Compound & Symmetry & System & Method & Remark & Result & measured \\
\hline
Y3Pt3Sn & Cmcm & - & hybrid DFT (HSE06) & doubtful: it includes the strain energy of another functional's geometry & formation energy per atom -1.23 eV/atom & - \\
ZnIn2GeN4 & I-42m, tetragonal & - & hybrid DFT (HSE06) & - & V/N 13.4 Å^3/atom & - \\
VO2 & Cmcm & +2.25% biaxial strain in the (001) plane, other dimensions held & PBEsol+DMFT & - & largest long-lived d-shell local moment in the paramagnetic state 1.913 Bohr magnetons; largest instantaneous d-shell magnetic moment 2.151 Bohr magnetons & - \\
CFN & I4mm, tetragonal & - & AFQMC & - & energy of cohesion 4.486 eV/atom & - \\
LaTiAl2O6 & P4/mmm, tetragonal & - & SevenNet-0 (machine-learned potential) & without LO-TO splitting & top zone-centre optical mode 952 cm⁻¹ & - \\
ScHfP2 & R-3m, rhombohedral & - & DFT (PBEsol) & - & bulk modulus B 128 GPa & - \\
NaCl & R3m & - & hybrid DFT (HSE06) & - & theoretical Eg (direct) 6.205 eV; directionally averaged hole effective mass (harmonic mean) 2.164 m0 & NaCl (Fm-3m): band gap 8.6 eV (298 K) \\
AuTlI4 & C2/m & at 2 GPa & HSEsol & - & theoretical energy gap 0.63 eV & - \\